Simulation summary

| compound | symmetry | functional | result |
|---|---|---|---|
| monoclinic Cr3 Ir7 | #12 | r2SCAN meta-GGA | degree of current spin polarization (negative when minority-spin dominated) 0.00 %; lowest Drude plasma frequency in any crystal direction 2.86 eV; maximum plasma frequency over all directions 4.50 eV; bulk resistivity times mean free path, ρ0λ 12.9 10⁻¹⁶ Ω m²; ρ0λ along the optimal transport axis 9.8 10⁻¹⁶ Ω m²; resistivity scaling figure of merit ρ0 × λ (worst axis) 23.3 10⁻¹⁶ Ω m² |
| tetragonal Co4 Ga3 V1 | #139 | r2SCAN meta-GGA | degree of current spin polarization (negative when minority-spin dominated) 0.00 %; lowest Drude plasma frequency in any crystal direction 1.21 eV; maximum plasma frequency over all directions 4.21 eV; bulk resistivity times mean free path, ρ0λ 15.4 10⁻¹⁶ Ω m²; ρ0λ along the optimal transport axis 11.0 10⁻¹⁶ Ω m²; resistivity scaling figure of merit ρ0 × λ (worst axis) 80.9 10⁻¹⁶ Ω m² |
| YNi5Al7 | Imm2 | r2SCAN meta-GGA | degree of current spin polarization (negative when minority-spin dominated) 0.00 %; lowest Drude plasma frequency in any crystal direction 2.09 eV; maximum plasma frequency over all directions 3.51 eV; bulk resistivity times mean free path, ρ0λ 27.2 10⁻¹⁶ Ω m²; ρ0λ along the optimal transport axis 17.6 10⁻¹⁶ Ω m²; resistivity scaling figure of merit ρ0 × λ (worst axis) 37.9 10⁻¹⁶ Ω m² |
| orthorhombic Co5 Ge1 Mn6 | #65 | r2SCAN meta-GGA | degree of current spin polarization (negative when minority-spin dominated) 75 %; lowest Drude plasma frequency in any crystal direction 3.03 eV; maximum plasma frequency over all directions 3.18 eV; bulk resistivity times mean free path, ρ0λ 17.5 10⁻¹⁶ Ω m²; ρ0λ along the optimal transport axis 16.1 10⁻¹⁶ Ω m²; resistivity scaling figure of merit ρ0 × λ (worst axis) 20.6 10⁻¹⁶ Ω m² |
| CrCuAl | P4/nmm | r2SCAN meta-GGA | degree of current spin polarization (negative when minority-spin dominated) 0.00 %; lowest Drude plasma frequency in any crystal direction 2.05 eV; maximum plasma frequency over all directions 2.13 eV; bulk resistivity times mean free path, ρ0λ 24.8 10⁻¹⁶ Ω m²; ρ0λ along the optimal transport axis 21.1 10⁻¹⁶ Ω m²; resistivity scaling figure of merit ρ0 × λ (worst axis) 27.1 10⁻¹⁶ Ω m² |
| SrRhBi | Pnma | r2SCAN meta-GGA | degree of current spin polarization (negative when minority-spin dominated) 0.00 %; lowest Drude plasma frequency in any crystal direction 2.70 eV; maximum plasma frequency over all directions 3.63 eV; bulk resistivity times mean free path, ρ0λ 20.9 10⁻¹⁶ Ω m²; ρ0λ along the optimal transport axis 16.6 10⁻¹⁶ Ω m²; resistivity scaling figure of merit ρ0 × λ (worst axis) 27.0 10⁻¹⁶ Ω m² |
| orthorhombic Al6 Cu6 Mg1 | #71 | r2SCAN meta-GGA | degree of current spin polarization (negative when minority-spin dominated) 0.00 %; lowest Drude plasma frequency in any crystal direction 4.96 eV; maximum plasma frequency over all directions 5.67 eV; bulk resistivity times mean free path, ρ0λ 13.6 10⁻¹⁶ Ω m²; ρ0λ along the optimal transport axis 12.3 10⁻¹⁶ Ω m²; resistivity scaling figure of merit ρ0 × λ (worst axis) 14.8 10⁻¹⁶ Ω m² |
| tetragonal Al5 Co1 Fe4 | #123 | r2SCAN meta-GGA | degree of current spin polarization (negative when minority-spin dominated) 0.00 %; lowest Drude plasma frequency in any crystal direction 2.64 eV; maximum plasma frequency over all directions 2.85 eV; bulk resistivity times mean free path, ρ0λ 27.8 10⁻¹⁶ Ω m²; ρ0λ along the optimal transport axis 23.9 10⁻¹⁶ Ω m²; resistivity scaling figure of merit ρ0 × λ (worst axis) 40.9 10⁻¹⁶ Ω m² |
| tetragonal Al8 Mn4 Sc1 | #139 | r2SCAN meta-GGA | degree of current spin polarization (negative when minority-spin dominated) 0.00 %; lowest Drude plasma frequency in any crystal direction 2.29 eV; maximum plasma frequency over all directions 3.27 eV; bulk resistivity times mean free path, ρ0λ 27.6 10⁻¹⁶ Ω m²; ρ0λ along the optimal transport axis 17.9 10⁻¹⁶ Ω m²; resistivity scaling figure of merit ρ0 × λ (worst axis) 37.8 10⁻¹⁶ Ω m² |
| Rh5Ga2Al | Pbam | r2SCAN meta-GGA | degree of current spin polarization (negative when minority-spin dominated) 0.00 %; lowest Drude plasma frequency in any crystal direction 2.08 eV; maximum plasma frequency over all directions 3.31 eV; bulk resistivity times mean free path, ρ0λ 18.2 10⁻¹⁶ Ω m²; ρ0λ along the optimal transport axis 13.5 10⁻¹⁶ Ω m²; resistivity scaling figure of merit ρ0 × λ (worst axis) 28.8 10⁻¹⁶ Ω m² |
| monoclinic Al3 Ta2 | #12 | r2SCAN meta-GGA | degree of current spin polarization (negative when minority-spin dominated) 0.00 %; lowest Drude plasma frequency in any crystal direction 3.06 eV; maximum plasma frequency over all directions 4.57 eV; bulk resistivity times mean free path, ρ0λ 16.4 10⁻¹⁶ Ω m²; ρ0λ along the optimal transport axis 13.4 10⁻¹⁶ Ω m²; resistivity scaling figure of merit ρ0 × λ (worst axis) 24.6 10⁻¹⁶ Ω m² |
| rhombohedral In1 Rh3 Sc2 | #166 | r2SCAN meta-GGA | degree of current spin polarization (negative when minority-spin dominated) 0.00 %; lowest Drude plasma frequency in any crystal direction 3.17 eV; maximum plasma frequency over all directions 5.11 eV; bulk resistivity times mean free path, ρ0λ 13.2 10⁻¹⁶ Ω m²; ρ0λ along the optimal transport axis 8.7 10⁻¹⁶ Ω m²; resistivity scaling figure of merit ρ0 × λ (worst axis) 17.8 10⁻¹⁶ Ω m² |
| trigonal N3 Ti1 Zr2 | #164 | r2SCAN meta-GGA | degree of current spin polarization (negative when minority-spin dominated) 0.00 % |
| monoclinic Ir5 Mn1 | #10 | r2SCAN meta-GGA | degree of current spin polarization (negative when minority-spin dominated) 0.00 %; lowest Drude plasma frequency in any crystal direction 3.66 eV; maximum plasma frequency over all directions 6.50 eV; bulk resistivity times mean free path, ρ0λ 8.4 10⁻¹⁶ Ω m²; ρ0λ along the optimal transport axis 6.4 10⁻¹⁶ Ω m²; resistivity scaling figure of merit ρ0 × λ (worst axis) 15.6 10⁻¹⁶ Ω m² |
| tetragonal Al2 Ni1 Rh1 | #123 | r2SCAN meta-GGA | degree of current spin polarization (negative when minority-spin dominated) 0.00 %; lowest Drude plasma frequency in any crystal direction 5.02 eV; maximum plasma frequency over all directions 5.50 eV; bulk resistivity times mean free path, ρ0λ 11.1 10⁻¹⁶ Ω m²; ρ0λ along the optimal transport axis 10.2 10⁻¹⁶ Ω m²; resistivity scaling figure of merit ρ0 × λ (worst axis) 11.7 10⁻¹⁶ Ω m² |
| Cu2HfSn | P63/mmc | r2SCAN meta-GGA | degree of current spin polarization (negative when minority-spin dominated) 0.00 %; lowest Drude plasma frequency in any crystal direction 2.91 eV; maximum plasma frequency over all directions 3.02 eV; bulk resistivity times mean free path, ρ0λ 31.5 10⁻¹⁶ Ω m²; ρ0λ along the optimal transport axis 30.9 10⁻¹⁶ Ω m²; resistivity scaling figure of merit ρ0 × λ (worst axis) 31.8 10⁻¹⁶ Ω m² |
| ZrIrSi | Pnma | r2SCAN meta-GGA | degree of current spin polarization (negative when minority-spin dominated) 0.00 %; lowest Drude plasma frequency in any crystal direction 2.38 eV; maximum plasma frequency over all directions 3.32 eV; bulk resistivity times mean free path, ρ0λ 18.8 10⁻¹⁶ Ω m²; ρ0λ along the optimal transport axis 15.3 10⁻¹⁶ Ω m²; resistivity scaling figure of merit ρ0 × λ (worst axis) 26.6 10⁻¹⁶ Ω m² |
| orthorhombic Al1 Fe1 Nb1 | #38 | r2SCAN meta-GGA | degree of current spin polarization (negative when minority-spin dominated) 23 %; lowest Drude plasma frequency in any crystal direction 1.94 eV; maximum plasma frequency over all directions 2.18 eV; bulk resistivity times mean free path, ρ0λ 26.2 10⁻¹⁶ Ω m²; ρ0λ along the optimal transport axis 23.5 10⁻¹⁶ Ω m²; resistivity scaling figure of merit ρ0 × λ (worst axis) 27.8 10⁻¹⁶ Ω m² |
| orthorhombic Ge1 Ni1 Pr1 | #62 | r2SCAN meta-GGA | degree of current spin polarization (negative when minority-spin dominated) 0.00 %; lowest Drude plasma frequency in any crystal direction 2.50 eV; maximum plasma frequency over all directions 3.21 eV; bulk resistivity times mean free path, ρ0λ 17.3 10⁻¹⁶ Ω m²; ρ0λ along the optimal transport axis 12.4 10⁻¹⁶ Ω m²; resistivity scaling figure of merit ρ0 × λ (worst axis) 22.3 10⁻¹⁶ Ω m² |
| hexagonal Al3 Eu1 Pd2 | #191 | r2SCAN meta-GGA | degree of current spin polarization (negative when minority-spin dominated) -32 %; lowest Drude plasma frequency in any crystal direction 3.42 eV; maximum plasma frequency over all directions 4.55 eV; bulk resistivity times mean free path, ρ0λ 16.1 10⁻¹⁶ Ω m²; ρ0λ along the optimal transport axis 12.2 10⁻¹⁶ Ω m²; resistivity scaling figure of merit ρ0 × λ (worst axis) 19.0 10⁻¹⁶ Ω m² |
| YCu2 | Imma | r2SCAN meta-GGA | degree of current spin polarization (negative when minority-spin dominated) 0.00 %; lowest Drude plasma frequency in any crystal direction 3.51 eV; maximum plasma frequency over all directions 5.19 eV; bulk resistivity times mean free path, ρ0λ 14.1 10⁻¹⁶ Ω m²; ρ0λ along the optimal transport axis 10.4 10⁻¹⁶ Ω m²; resistivity scaling figure of merit ρ0 × λ (worst axis) 19.1 10⁻¹⁶ Ω m² |
| C15 ZrCo2 | - | r2SCAN meta-GGA | degree of current spin polarization (negative when minority-spin dominated) 50 %; lowest Drude plasma frequency in any crystal direction 3.21 eV; maximum plasma frequency over all directions 3.21 eV; bulk resistivity times mean free path, ρ0λ 15.6 10⁻¹⁶ Ω m²; ρ0λ along the optimal transport axis 15.6 10⁻¹⁶ Ω m²; resistivity scaling figure of merit ρ0 × λ (worst axis) 15.6 10⁻¹⁶ Ω m² |
| Co2Ni7 | P-31m | r2SCAN meta-GGA | degree of current spin polarization (negative when minority-spin dominated) 70 %; lowest Drude plasma frequency in any crystal direction 6.00 eV; maximum plasma frequency over all directions 6.48 eV; bulk resistivity times mean free path, ρ0λ 7.5 10⁻¹⁶ Ω m²; ρ0λ along the optimal transport axis 6.8 10⁻¹⁶ Ω m²; resistivity scaling figure of merit ρ0 × λ (worst axis) 9.8 10⁻¹⁶ Ω m² |
| B2 YCu | - | r2SCAN meta-GGA | degree of current spin polarization (negative when minority-spin dominated) 0.00 %; lowest Drude plasma frequency in any crystal direction 5.36 eV; maximum plasma frequency over all directions 5.36 eV; bulk resistivity times mean free path, ρ0λ 11.3 10⁻¹⁶ Ω m²; ρ0λ along the optimal transport axis 11.3 10⁻¹⁶ Ω m²; resistivity scaling figure of merit ρ0 × λ (worst axis) 11.3 10⁻¹⁶ Ω m² |
| YSc3Ni4 | P21/m | r2SCAN meta-GGA | degree of current spin polarization (negative when minority-spin dominated) 0.00 %; lowest Drude plasma frequency in any crystal direction 2.16 eV; maximum plasma frequency over all directions 3.47 eV; bulk resistivity times mean free path, ρ0λ 16.5 10⁻¹⁶ Ω m²; ρ0λ along the optimal transport axis 12.9 10⁻¹⁶ Ω m²; resistivity scaling figure of merit ρ0 × λ (worst axis) 30.4 10⁻¹⁶ Ω m² |
| hexagonal Al6 Fe1 Ga2 | #189 | r2SCAN meta-GGA | degree of current spin polarization (negative when minority-spin dominated) 0.00 %; lowest Drude plasma frequency in any crystal direction 2.91 eV; maximum plasma frequency over all directions 7.32 eV; bulk resistivity times mean free path, ρ0λ 17.4 10⁻¹⁶ Ω m²; ρ0λ along the optimal transport axis 8.1 10⁻¹⁶ Ω m²; resistivity scaling figure of merit ρ0 × λ (worst axis) 41.3 10⁻¹⁶ Ω m² |
| tetragonal Al9 Cu2 Sr1 | #141 | r2SCAN meta-GGA | degree of current spin polarization (negative when minority-spin dominated) 0.00 %; lowest Drude plasma frequency in any crystal direction 3.75 eV; maximum plasma frequency over all directions 5.51 eV; bulk resistivity times mean free path, ρ0λ 16.3 10⁻¹⁶ Ω m²; ρ0λ along the optimal transport axis 11.0 10⁻¹⁶ Ω m²; resistivity scaling figure of merit ρ0 × λ (worst axis) 21.5 10⁻¹⁶ Ω m² |
| rhombohedral Ir3 Lu2 Si1 | #166 | r2SCAN meta-GGA | degree of current spin polarization (negative when minority-spin dominated) 0.00 %; lowest Drude plasma frequency in any crystal direction 3.56 eV; maximum plasma frequency over all directions 5.45 eV; bulk resistivity times mean free path, ρ0λ 13.0 10⁻¹⁶ Ω m²; ρ0λ along the optimal transport axis 8.5 10⁻¹⁶ Ω m²; resistivity scaling figure of merit ρ0 × λ (worst axis) 17.8 10⁻¹⁶ Ω m² |
| tetragonal Al4 Co1 Gd2 Ge2 | #139 | r2SCAN meta-GGA | degree of current spin polarization (negative when minority-spin dominated) 0.00 %; lowest Drude plasma frequency in any crystal direction 1.37 eV; maximum plasma frequency over all directions 3.12 eV; bulk resistivity times mean free path, ρ0λ 34.9 10⁻¹⁶ Ω m²; ρ0λ along the optimal transport axis 25.3 10⁻¹⁶ Ω m²; resistivity scaling figure of merit ρ0 × λ (worst axis) 146.0 10⁻¹⁶ Ω m² |
| tetragonal Cr3 Ni12 Zn1 | #123 | r2SCAN meta-GGA | degree of current spin polarization (negative when minority-spin dominated) 15 %; lowest Drude plasma frequency in any crystal direction 2.60 eV; maximum plasma frequency over all directions 3.74 eV; bulk resistivity times mean free path, ρ0λ 11.1 10⁻¹⁶ Ω m²; ρ0λ along the optimal transport axis 9.5 10⁻¹⁶ Ω m²; resistivity scaling figure of merit ρ0 × λ (worst axis) 16.4 10⁻¹⁶ Ω m² |
| tetragonal Co5 Fe4 | #139 | r2SCAN meta-GGA | degree of current spin polarization (negative when minority-spin dominated) 74 %; lowest Drude plasma frequency in any crystal direction 6.37 eV; maximum plasma frequency over all directions 6.76 eV; bulk resistivity times mean free path, ρ0λ 9.0 10⁻¹⁶ Ω m²; ρ0λ along the optimal transport axis 7.3 10⁻¹⁶ Ω m²; resistivity scaling figure of merit ρ0 × λ (worst axis) 10.2 10⁻¹⁶ Ω m² |
| Zr2Co2Ga | Immm | r2SCAN meta-GGA | degree of current spin polarization (negative when minority-spin dominated) 30 %; lowest Drude plasma frequency in any crystal direction 2.94 eV; maximum plasma frequency over all directions 4.37 eV; bulk resistivity times mean free path, ρ0λ 13.6 10⁻¹⁶ Ω m²; ρ0λ along the optimal transport axis 10.9 10⁻¹⁶ Ω m²; resistivity scaling figure of merit ρ0 × λ (worst axis) 20.5 10⁻¹⁶ Ω m² |